PBEsol run on KAuH₃ in No. 139 finished: calculated band gap = 1.2 eV
SOGGA run on TaPt3Se6Te2 in P3m1 finished: calculated band gap = 0.0 eV